* TiPtSi (F-43m): LDA energy of formation -0.98 eV/atom
* orthorhombic SrCaMg$_4$Al$_2$Sn$_2$ (Amm2, orthorhombic): PET-MAD-S 1.6 (machine-learned potential) energy of formation -0.32 eV/atom
* orthorhombic Ga$_3$B$_2$Sb$_5$ (Imm2, orthorhombic): LDA (remark: doubtful: it includes the strain energy of another functional's geometry) energy of formation 0.16 eV/atom
* orthorhombic Hf$_3$ZrCN$_3$ (Pmmm, orthorhombic): PET-OMAD-S (machine-learned potential) energy of formation -1.76 eV/atom
* triclinic CdHgIn$_2$F$_{10}$ (P-1, triclinic): SG4 (remark: doubtful: it includes the strain energy of another functional's geometry) energy of formation -2.07 eV/atom
* tetragonal SrPd$_2$Sn$_2$ (I4/mmm, tetragonal): rev-vdW-DF2 energy of formation -0.55 eV/atom
* cubic VPt$_2$Al (Fm-3m, cubic): BLYP (remark: doubtful: it includes the strain energy of another functional's geometry) energy of formation -0.64 eV/atom
* SnPb2Si5 (Cm): HSE06 energy of formation 0.27 eV/atom
* rhombohedral Ag$_2$CaSnCl$_6$ (R3, rhombohedral): LDA energy of formation -1.32 eV/atom
* InGaS2 (I4/mcm): LDA energy of formation -0.64 eV/atom
* trigonal TiSn$_3$SSe$_7$ (P3m1, trigonal): r2SCAN+D3(BJ) energy of formation -0.65 eV/atom
* trigonal HgB$_2$C$_8$P$_8$ (P-3m1, trigonal): rVV10 energy of formation 0.98 eV/atom
* cubic Na$_3$AsSe$_4$ (I-43m, cubic): PBEsol energy of formation -0.68 eV/atom
* cubic CoCuAl$_2$ (Fm-3m, cubic): optB88-vdW energy of formation -0.34 eV/atom
* Na2InBi (Cmcm): PBEsol energy of formation -0.20 eV/atom
* trigonal Cs$_2$HfF$_6$ (P-3m1, trigonal): PET-MAD-S 1.6 (machine-learned potential) energy of formation -3.74 eV/atom
* hexagonal RbAgSe (P6$_3$/mmc, hexagonal): PBEsol energy of formation -0.66 eV/atom
* trigonal RbLiHfF$_6$ (P312, trigonal): PBEsol (remark: doubtful: two programs disagree under PBEsol) energy of formation -3.43 eV/atom
* trigonal WAlC$_2$ (P3m1, trigonal): LAK energy of formation 0.25 eV/atom
* orthorhombic HfSe$_2$ (Pca2$_1$, orthorhombic): HSE06 energy of formation -1.33 eV/atom
* monoclinic Al$_2$BiPTe$_4$ (P2/m, monoclinic): BEEF-vdW energy of formation 0.06 eV/atom
* hexagonal LiBaAs (P-6m2, hexagonal): r2SCAN+D3(BJ) energy of formation -1.14 eV/atom
* monoclinic CdHgZn$_2$TeSe$_3$ (Cm, monoclinic): HSE06 energy of formation -0.64 eV/atom
* monoclinic Zn$_2$BN$_2$Cl (C2/c, monoclinic): PBEsol energy of formation -0.60 eV/atom